Calculated properties

single Ru adatom on the Cu_0.75Ga_0.25 top layer of Cu(111) / r2SCAN+rVV10 (remark: the added element's arrangement is assumed) / shortest interatomic distance to Cu at the equilibrium adsorption site (lowest in energy) 2.40 Å / zad − z_top(clean) at the lowest-energy site 1.68 Å / net Bader charge at the lowest-energy adsorption site 0.00 e / absolute Hirshfeld spin moment of the adatom at its most stable site 2.30 Bohr magnetons